Calculated properties

compound & symmetry & system & theory & remark & m$_e$* [m_e] & expt. \\
\hline
Sc$_3$AlGaN$_5$ & Imm2, orthorhombic & - & r2SCAN meta-GGA & - & 0.38 & - \\
TiBr2I2 & Cmmm & - & HSE06+D3 & doubtful & 0.67 & - \\
MgLa$_2$O$_4$ & Cmce, orthorhombic & at the lattice parameters of MgIn$_2$O$_4$ & DFT (PBEsol) & - & 0.81 & - \\
ZnHfO3 & R3c & - & HSE06 hybrid DFT & - & 0.40 & - \\
C$_3$H$_6$O & P2$_1$/c, monoclinic & under 3 GPa pressure & r²SCAN+rVV10 & - & 2.67 & - \\
AgAlS$_2$ & Pna2$_1$, orthorhombic & - & HSE06 hybrid DFT & - & 0.24 & - \\
Ba$_5$Hf$_4$O$_{13}$ & I4/mmm, tetragonal & under uniaxial strain of +2% in the [001] direction, other dimensions fixed & DFT (PBEsol) & - & 0.49 & - \\
Al$_8$As$_3$Sb$_5$ & R3m, rhombohedral & - & DFT (PBEsol) & - & 0.15 & - \\
Zn$_5$CdGeO$_8$ & Immm, orthorhombic & at the lattice parameters of Zn$_5$CdSnO$_8$ & DFT (PBEsol) & - & 0.19 & - \\
B$_4$P$_3$As & P3m1, trigonal & - & GFN1-xTB (tight binding) & - & 0.54 & - \\
Ba$_4$Ga$_6$O$_{12}$S & I$\bar{4}$3m, cubic & at the lattice parameters of Sr$_4$Ga$_6$O$_{12}$S & DFT (PBEsol) & - & 0.42 & - \\
K$_5$Br$_4$I & C2/m, monoclinic & - & DFT (PBEsol) & - & 0.36 & - \\
C4H12Cl2CoN20 & P4nc & at 4 GPa & vdW-DF & doubtful & 3.41 & - \\
BaCuPSe$_4$ & I$\bar{4}$, tetragonal & - & DFT (PBEsol) & - & 1.25 & - \\
face-centered cubic Ar & - & under 2 GPa pressure & TASK & - & 0.54 & Ar (solid, Fm-3m) at ambient pressure: electron mass 0.5 m_e (from Wannier series of Xe impurity, impurity exciton spectra) \\
La2CF2 & R-3m & - & r²SCAN+rVV10 & - & 0.57 & - \\
RbF & Fm$\bar{3}$m, cubic & at the lattice parameters of CsF & AM05 & - & 0.51 & - \\
PbTaNO2 & P4mm & - & HSE06 hybrid DFT & doubtful & 0.54 & - \\
BaLi$_4$Sb$_2$ & R$\bar{3}$m, rhombohedral & - & HSE06 hybrid DFT & - & 0.38 & - \\
CdInBr3 & Pnma & - & DFT-LDA & - & 0.62 & - \\
Gd2S3-type Y$_2$O$_3$ & Pnma, orthorhombic & -0.8% (001) biaxial strain & DFT (PBEsol) & - & 0.61 & - \\
Pb$_3$SnMgTe$_5$ & R3m, rhombohedral & -1% [11$\bar{2}$0] uniaxial strain & DFT-LDA & - & 0.18 & - \\
CaBr$_2$ & R$\bar{3}$m, rhombohedral & - & r²SCAN+rVV10 & - & 0.82 & - \\
PbBrCl & Cmmm, orthorhombic & - & DFT (PBEsol) & - & 0.31 & - \\
defect chalcopyrite HgGa$_2$Se$_4$ & - & +2% [001] uniaxial strain & DFT-LDA & - & 0.10 & - \\
KInP$_2$S$_7$ & C2, monoclinic & under 0.5 GPa pressure & DFT (PBEsol) & - & 1.19 & - \\
CsIF$_6$ & R$\bar{3}$m, rhombohedral & - & DFT (PBEsol) & - & 2.31 & - \\
MgCdCoAs2O8 & P1 & +0.8% biaxial strain in the (001) plane & DFT (PBEsol) & doubtful & 7.27 & - \\
C$_{17}$H$_{22}$B$_{10}$ & P$\bar{1}$, triclinic & under 1 GPa pressure & PBEsol+D3(BJ) & - & 4.17 & - \\
C$_2$As$_2$F$_{12}$N$_2$Te$_4$ & P2$_1$/c, monoclinic & - & rev-vdW-DF2 & doubtful & 2.47 & - \\
Rb2TeCl4Br2 & I4/mmm & +1.6% uniaxial strain along [110] & GLLB-SC & - & 0.68 & - \\
BaSb$_3$ & P2$_1$/c, monoclinic & - & rMS-RPBEl & - & 0.35 & - \\